crystal, space group, system, functional, remark, result
monoclinic BiLuO3, No. 9, -, DFT-PBEsol, -, calculated maximum gap around the Fermi energy 2.795 eV; calculated electronic gap between occupied and empty levels 2.795 eV
orthorhombic WScO4, No. 65, -, DFT-r2SCAN, -, atomic volume 11.6 Å3/atom
tetragonal Sr2GeO4, No. 139, "neutral native Ge interstitial, 35-atom supercell", DFT-PBEsol, -, calculated maximum gap around the Fermi energy 1.520 eV; calculated electronic gap between occupied and empty levels 1.520 eV
tetragonal ZnTiSc2N, No. 123, "neutral Ti antisite on the Zn site, 30-atom supercell", DFT-r2SCAN, -, average outward relaxation of the first-neighbor shell around the defect -0.025 Å; max. displacement of host atoms 0.194 Å
SrZnRhSn2, P4/nmm, "(100) surface, 4.6 Å film", DFT-PBEsol, doubtful, density of electronic states g(E) within roughly 0.2 eV on either side of the Fermi level 0.529 states/eV per atom
monoclinic AlZn2Au2, No. 13, "neutral Zn vacancy (12-fold site), 30-atom supercell", DFT-r2SCAN, -, average outward relaxation of the first-neighbor shell around the defect -0.051 Å; max. displacement of host atoms 0.112 Å
orthorhombic Al5Zn2Sr, No. 71, -, DFT-r2SCAN, -, atomic volume 19.1 Å3/atom
orthorhombic Al4Ni2ScCa (0 1 0), No. 38, 10.0 Å thick layer, HISS, -, work function Φ 4.04 eV
rhombohedral IrLi6KO6, No. 166, "neutral O vacancy, 28-atom supercell", DFT-r2SCAN, doubtful, density of electronic states g(E) within roughly 0.4 eV on either side of the Fermi level 0.189 states/eV per atom
Pd7Cu5, C2/m, "(100) surface, 10.8 Å film", DFT-r2SCAN, -, calculated bandgap energy 0.00 eV
hexagonal CoMn3, No. 194, "Mo-on-Mn substitution, substituted fraction x = 1/18", SevenNet-0 (machine-learned potential), -, ΔE_sub -0.02 eV
trigonal VNbI6, No. 162, "neutral Li at an interstitial site, pure-element reservoirs, 24-atom supercell", MACE-MPA-0+D3(BJ) (machine-learned potential), -, energy of formation -1.42 eV
monoclinic Ca5SrSe6, No. 12, -, HISS, -, calculated minimum direct band gap 4.120 eV; reciprocal of the direction-averaged inverse hole effective mass 0.422 m_e
tetragonal Sn4AuPt (1 0 1), No. 123, 7.6 Å thick layer, DFT-PBEsol, -, surface formation energy 0.51 J/m^2
YScCSe, R3m, "neutral Sc-on-Y antisite, 64-atom cell, from the pure elements", SOGGA, doubtful: it includes the strain energy of another functional's geometry, energy of formation 0.25 eV
tetragonal Ir3Nb2Mg (1 1 0), No. 123, 6.2 Å thick layer, DFT-r2SCAN, -, density of electronic states g(E) within roughly 0.2 eV on either side of the Fermi level 0.649 states/eV per atom
Al5Si, P-62m, -, DFT-r2SCAN, -, density of electronic states g(E) within roughly 0.2 eV on either side of the Fermi level 0.417 states/eV per atom
Sr2Sc2O5, C2/m, -, BLYP, -, calculated bandgap energy 3.83 eV
tetragonal YLa2Mg, No. 99, -, DFT-r2SCAN, -, formation energy -0.04 eV atom⁻¹
tetragonal Al5PtRh4, No. 123, -, DFT-PBEsol, -, wavenumber of the lowest-lying optical phonon at the Brillouin zone centre (negative if imaginary) 57.76 1/cm
ThCr2Si2-type Co2LaSi2, No. 139, "neutral Si antisite on the Co site, 25-atom supercell", DFT-r2SCAN, -, density of electronic states g(E) within roughly 0.4 eV on either side of the Fermi level 0.628 states/eV per atom
tetragonal Mg4Ca3BaP4H4, No. 107, -, AM05, -, electron effective mass m* 0.38 m_e
monoclinic In2NbTa2S6, No. 5, -, DFT-r2SCAN, -, density of electronic states g(E) within roughly 0.4 eV on either side of the Fermi level 0.260 states/eV per atom
tetragonal AlGaMg6, No. 123, "neutral Al vacancy, 64-atom supercell", DFT-PBEsol, -, density of electronic states g(E) within roughly 0.4 eV on either side of the Fermi level 0.390 states/eV per atom